DFT results

| compound | symmetry | theory | remark | lowest zone-center optical phonon frequency (negative if imaginary) [1/cm] |
|---|---|---|---|---|
| MnAu5Cu6 | Immm | DFT (PBEsol) | - | 70.29 |
| Ti3PdNi2 | P4/mmm | DFT (PBEsol) | - | 83.59 |
| Sc2ZnN | Cmcm | MACE-MPA-0 (machine-learned potential) | - | 85.96 |
| HfZrAsP | P-3m1 | MACE-MPA-0 (machine-learned potential) | - | 80.96 |
| LaRuIn4 | Pmma | DFT (PBEsol) | - | 56.89 |
| KAlS2 | C2/c | SevenNet-l3i5 (machine-learned potential) | - | 30.92 |
| ScIrCoGa | F-43m | PET-OMat-S (machine-learned potential) | - | 161.8 |
| PtNi6Zn2 | C2/m | DFT (PBEsol) | - | 95.92 |
| HfTiNi2 | P21/m | DFT (PBEsol) | - | 92.29 |
| MgHg2S3 | Cmc21 | DFT (PBEsol) | - | 27.02 |
| Ag3Cu2 | R-3m | EAM (force field) | - | 47.04 |
| KC2N5H4O6 | P1 | SevenNet-l3i5+D3(BJ) (machine-learned potential) | doubtful: it relaxed to a cell whose proportions differ from the given one's by over 8% | 57.06 |
| TaNbWMo | F-43m | DFT (PBEsol) | - | 175.1 |
| Fe6Co5Ni | P-3m1 | SevenNet-l3i5 (machine-learned potential) | - | 70.00 |
| Ag6Cu | R-3 | EAM (force field) | - | 91.63 |
| AgHg2AlSe4 | I-42m | PET-OMat-S (machine-learned potential) | - | 23.60 |
| ScNbPt2Sn2 | Pmn21 | PET-OMat-S+D3(BJ) (machine-learned potential) | - | 68.03 |
| Co2Ge3O8 | C2/m | DFT (PBEsol) | - | 147.0 |
| RbKBi2O4 | C2 | DFT (PBEsol) | - | 59.41 |
| PdAuAl4 | P4/mmm | MACE-MPA-0 (machine-learned potential) | - | 98.30 |
| TiAl8 | I4/mmm | DFT (PBEsol) | - | 131.7 |
| La2PtSe | R-3m | PET-OMAD-S (machine-learned potential) | - | 62.11 |
| IrCu3 | P63/mmc | SevenNet-l3i5 (machine-learned potential) | - | 39.34 |
| Cd4HgS4Se | R3m | DFT (PBEsol) | - | 21.98 |
| V4C2PS | P-6m2 | DFT (PBEsol) | - | 144.9 |
| CaAg2Ga | R-3m | PET-OMat-S (machine-learned potential) | - | 15.50 |
| SrCa2Pd2 | P4/mbm | MACE-MPA-0 (machine-learned potential) | - | 50.32 |
| Rb2LaOsO6 | Fm-3m | MACE-MPA-0 (machine-learned potential) | - | 87.89 |
| Sc3Ir2Ga4 | C2/m | DFT (PBEsol) | - | 70.94 |
| ZrNiSi | Imm2 | DFT (PBEsol) | - | 106.6 |
| TaMo10 | C2/m | DFT (PBEsol) | - | 147.1 |
| Co2PtNi2 | C2/m | DFT (PBEsol) | - | 158.7 |